Calculations on RbBa₂Ni₂F₉ (rubidium barium nickel fluoride) (R3m) with r2SCAN+U shifted to the HSE06 gap yield a direct absorption onset at α = 1 μm⁻¹ of 6.43 eV, a computed offset of the absorption onset above the band gap of 0.04 eV, a direct absorption onset at α = 10 μm⁻¹ of 6.73 eV, an absorption coefficient at 589 nm from direct transitions of 0.00 per μm and an ideal solar cell efficiency for a 0.5 μm thick absorber with direct absorption only of 0.0 %.
With r2SCAN+rVV10 shifted to the HSE06 gap, we obtain for CsAgTeS3 (P21/c) a direct absorption onset at α = 1 μm⁻¹ of 2.99 eV, a computed offset of the absorption onset above the band gap of 0.20 eV, a direct absorption onset at α = 10 μm⁻¹ of 3.28 eV, an absorption coefficient at 589 nm from direct transitions of 0.00 per μm and an ideal solar cell efficiency for a 0.5 μm thick absorber with direct absorption only of 4.7 %.
Calculations on Cd₃Te₂O₆Cl₂ (C2/m) with r2SCAN+rVV10 shifted to the HSE06 gap yield a direct absorption onset at α = 1 μm⁻¹ of 4.19 eV, a computed offset of the absorption onset above the band gap of 0.20 eV, a direct absorption onset at α = 10 μm⁻¹ of 5.00 eV, an absorption coefficient at 589 nm from direct transitions of 0.00 per μm and an ideal solar cell efficiency for a 0.5 μm thick absorber with direct absorption only of 0.0 %.
Calculations on SrAlVO5 (C2/c) with r2SCAN shifted to the HSE06 gap yield a direct absorption onset at α = 1 μm⁻¹ of 4.06 eV, a computed offset of the absorption onset above the band gap of 0.19 eV, a direct absorption onset at α = 10 μm⁻¹ of 4.16 eV, an absorption coefficient at 589 nm from direct transitions of 0.00 per μm and an ideal solar cell efficiency for a 0.5 μm thick absorber with direct absorption only of 0.0 %.
With r2SCAN+rVV10 shifted to the HSE06 gap, we obtain for BaTlSBr (R3m) a direct absorption onset at α = 1 μm⁻¹ of 3.68 eV, a computed offset of the absorption onset above the band gap of 0.25 eV, a direct absorption onset at α = 10 μm⁻¹ of 3.95 eV, an absorption coefficient at 589 nm from direct transitions of 0.00 per μm and an ideal solar cell efficiency for a 0.5 μm thick absorber with direct absorption only of 0.9 %.
With r2SCAN+rVV10 shifted to the HSE06 gap, we obtain for C6H24B2CrN2 (C2/c) a direct absorption onset at α = 1 μm⁻¹ of 4.49 eV, a computed offset of the absorption onset above the band gap of 0.02 eV, a direct absorption onset at α = 10 μm⁻¹ of 6.35 eV, an absorption coefficient at 589 nm from direct transitions of 0.00 per μm and an ideal solar cell efficiency for a 0.5 μm thick absorber with direct absorption only of 0.0 %.
With r2SCAN+rVV10 shifted to the HSE06 gap, we obtain for C₁₆H₁₂N₈Zn (C2/c) a direct absorption onset at α = 1 μm⁻¹ of 4.90 eV, a computed offset of the absorption onset above the band gap of 0.04 eV, a direct absorption onset at α = 10 μm⁻¹ of 5.66 eV, an absorption coefficient at 589 nm from direct transitions of 0.00 per μm and an ideal solar cell efficiency for a 0.5 μm thick absorber with direct absorption only of 0.0 %.
With r2SCAN shifted to the HSE06 gap, we obtain for NaSbTeO₆ (P3̄1c) a direct absorption onset at α = 1 μm⁻¹ of 4.89 eV, a computed offset of the absorption onset above the band gap of 0.48 eV, a direct absorption onset at α = 10 μm⁻¹ of 5.50 eV, an absorption coefficient at 589 nm from direct transitions of 0.00 per μm and an ideal solar cell efficiency for a 0.5 μm thick absorber with direct absorption only of 0.0 %.
Calculations on V₂MgO₂F₆ (P1) with r2SCAN+U shifted to the HSE06 gap yield a direct absorption onset at α = 1 μm⁻¹ of 3.13 eV, a computed offset of the absorption onset above the band gap of 0.00 eV, a direct absorption onset at α = 10 μm⁻¹ of 3.86 eV, an absorption coefficient at 589 nm from direct transitions of 0.00 per μm and an ideal solar cell efficiency for a 0.5 μm thick absorber with direct absorption only of 2.5 %.
With r2SCAN+rVV10 shifted to the HSE06 gap, we obtain for C₈H₁₀Br₂N₆Zn (P1̄) a direct absorption onset at α = 1 μm⁻¹ of 3.90 eV, a computed offset of the absorption onset above the band gap of 0.10 eV, a direct absorption onset at α = 10 μm⁻¹ of 4.18 eV, an absorption coefficient at 589 nm from direct transitions of 0.00 per μm and an ideal solar cell efficiency for a 0.5 μm thick absorber with direct absorption only of 0.1 %.
Calculations on K₃YB₂O₆ (Pnnm) with r2SCAN shifted to the HSE06 gap yield a direct absorption onset at α = 1 μm⁻¹ of 6.08 eV, a computed offset of the absorption onset above the band gap of 1.21 eV, a direct absorption onset at α = 10 μm⁻¹ of 7.22 eV, an absorption coefficient at 589 nm from direct transitions of 0.00 per μm and an ideal solar cell efficiency for a 0.5 μm thick absorber with direct absorption only of 0.0 %.
Calculations on C₂₀H₂₄BrNO₃ (P1) with r2SCAN+rVV10 shifted to the HSE06 gap yield a direct absorption onset at α = 1 μm⁻¹ of 3.95 eV, a computed offset of the absorption onset above the band gap of 0.18 eV, a direct absorption onset at α = 10 μm⁻¹ of 4.17 eV, an absorption coefficient at 589 nm from direct transitions of 0.00 per μm and an ideal solar cell efficiency for a 0.5 μm thick absorber with direct absorption only of 0.0 %.
With r2SCAN shifted to the HSE06 gap, we obtain for Cs₂KTl₃F₆ (cesium potassium thallium fluoride) (C2/m) a direct absorption onset at α = 1 μm⁻¹ of 4.61 eV, a computed offset of the absorption onset above the band gap of 0.03 eV, a direct absorption onset at α = 10 μm⁻¹ of 4.95 eV, an absorption coefficient at 589 nm from direct transitions of 0.00 per μm and an ideal solar cell efficiency for a 0.5 μm thick absorber with direct absorption only of 0.0 %.
With r2SCAN+U shifted to the HSE06 gap, we obtain for Mg₁₄NiFeO₁₆ (magnesium nickel iron oxide) (Pmmm) a direct absorption onset at α = 1 μm⁻¹ of 4.65 eV, a computed offset of the absorption onset above the band gap of 0.95 eV, a direct absorption onset at α = 10 μm⁻¹ of 4.69 eV, an absorption coefficient at 589 nm from direct transitions of 0.00 per μm and an ideal solar cell efficiency for a 0.5 μm thick absorber with direct absorption only of 0.0 %.
Calculations on KCoAu₃C₆N₆ (P312) with r2SCAN shifted to the HSE06 gap yield a direct absorption onset at α = 1 μm⁻¹ of 2.89 eV, a computed offset of the absorption onset above the band gap of 0.03 eV, a direct absorption onset at α = 10 μm⁻¹ of 3.90 eV, an absorption coefficient at 589 nm from direct transitions of 0.00 per μm and an ideal solar cell efficiency for a 0.5 μm thick absorber with direct absorption only of 3.8 %.
With r2SCAN shifted to the HSE06 gap, we obtain for InF₃ (indium fluoride) (Cmcm) a direct absorption onset at α = 1 μm⁻¹ of 6.90 eV, a computed offset of the absorption onset above the band gap of 0.43 eV, a direct absorption onset at α = 10 μm⁻¹ of 7.30 eV, an absorption coefficient at 589 nm from direct transitions of 0.00 per μm and an ideal solar cell efficiency for a 0.5 μm thick absorber with direct absorption only of 0.0 %.